Computed values

Calculations on the homogeneous gas-phase protolytic reaction between TaCl5 and N2H4 producing Ta(NH2NH)Cl4 and HCl with transition-state theory with Eckart tunneling on ωB97M-V//ωB97X-D3(BJ) (remark: this method missed its lab check on rates; overstated, as the saddle lies below the reactants) yield a log10 of the rate constant in cm³ molecule⁻¹ s⁻¹ (100 °C, high-pressure limit) of -14.9, a log10 of the rate constant in cm³ molecule⁻¹ s⁻¹ (200 °C, high-pressure limit) of -15.0, a log10 of the rate constant in cm³ molecule⁻¹ s⁻¹ (300 °C, high-pressure limit) of -15.0 and a log10 of the rate constant in cm³ molecule⁻¹ s⁻¹ (400 °C, high-pressure limit) of -15.0.
Calculations on the gas-phase reaction HfCpCl3 + cyclo[OSiH2OSiH2OSiH2] → Hf(OSiH2OSiH2OSiH2Cl)CpCl2 (second reactant: a molecular model of a siloxane ring of three Si; surface modeled: silica) with transition-state theory with Eckart tunneling on r2SCAN-D4//ωB97X-D3(BJ) (remark: not checked against measurements) yield a log10 of the rate constant in cm³ molecule⁻¹ s⁻¹ (100 °C, high-pressure limit) of -24.8, a log10 of the rate constant in cm³ molecule⁻¹ s⁻¹ (200 °C, high-pressure limit) of -23.0, a log10 of the rate constant in cm³ molecule⁻¹ s⁻¹ (300 °C, high-pressure limit) of -21.8 and a log10 of the rate constant in cm³ molecule⁻¹ s⁻¹ (400 °C, high-pressure limit) of -20.9.